When one impact of a neutral 25 eV Ar atom on Cl/Si(100)-(2×1) at 1 ML, one Cl on every dimer atom, with 3.4 per nm² of the Cl exchanged for F (incident along the surface normal, on a trajectory passing 1.55 Å from the F atom 1.5 Å above the top and 1.89 Å from the Si atom at the top, substrate at 0 K) is calculated with r2SCAN molecular dynamics (remark: one trajectory, not a mean), the highest single-atom fluorine recoil energy in the target is 3.20 eV.
When one impact of a neutral 75 eV Ar atom on fluorinated monoclinic HfO₂(1̄11) with 18.3 × 10¹⁴ F atoms/cm² (normal incidence, aim point 0.1 Å from the highest-lying Hf, line–atom distances 0.54 Å (F, 1.8 Å above top) and 0.10 Å (Hf, at top), 0 K slab) is calculated with r2SCAN molecular dynamics (remark: one trajectory, not a mean), the highest single-atom fluorine recoil energy in the target is 36.66 eV.